crystal, space group, case, theory, remark, result
La8Pt2Se2TeS3, C2/m, -, HISS, -, calculated band gap 0.00 eV
H₂V₂O₅, "C2/m, #12", +2.4% biaxial strain in the (001) plane, DFT (r2SCAN), -, "largest spin moment on one atom 1.061 μB; energy relative to the unstrained cell 4.990 meV/atom; mean in-plane stress, positive in tension 4.147 GPa"
Ta₂P, "I4/mcm, #140", -, DFT (PBEsol), -, volume 15.2 Å³ per atom
ZrP₂O₆F₂, "P3̄m1, #164", -, SevenNet-0+D3(BJ) (machine-learned potential), -, volume 13.7 Å³ per atom
CsAgCdSe₂, "I4̄m2, #119", -, DFT (r2SCAN), -, hole mass (harmonic mean over directions) 0.580 m_e; median energy of the optical transitions 5.510 eV
KGa₆, "Pm3̄m, #221", -, vdW-DF2, -, volume 36.2 Å³ per atom
AgCd2AlSe4, I-42m, -, DFT (r2SCAN), -, bulk modulus 55 GPa
In₂Ga₃P₄Sb, "Cm, #8", -, rSCAN, doubtful: it includes the strain energy of another functional's geometry, formation energy -0.38 eV per atom
YPt₂Ge₂, "I4/mmm, #139", -, vdW-DF-cx, -, density of states within about 0.2 eV of the Fermi level 0.535 states/eV per atom
Ti₂TaRh, "Ama2, #40", -, WC, -, density of states within about 0.2 eV of the Fermi level 1.103 states/eV per atom
CH₃F, "P2₁/c, #14", -, PET-OMat-S+D3(BJ) (machine-learned potential), -, volume 9.2 Å³ per atom
MgCd2HgS4, I-42m, -0.8% uniaxial strain along [100], PBE0-1/3, -, calculated smallest direct gap 3.405 eV; median energy of the optical transitions 8.237 eV
W₂Pt₄Ni₃, "C2/m, #12", -, DFT (PBEsol), -, lowest optical phonon at the zone centre (negative if imaginary) 80.08 cm⁻¹
Sr2CdH6, P-3m1, -, hybrid DFT (HSE06), -, calculated smallest direct gap 2.459 eV
Fe₃Cu₂Co₂, "C2/m, #12", -, DFT (LDA), doubtful: it includes the strain energy of another functional's geometry, formation energy 0.14 eV per atom
Ca3Ag2Ga, P4/mmm, +1% biaxial strain in the (100) plane, DFT (r2SCAN), -, volume 25.1 Å³ per atom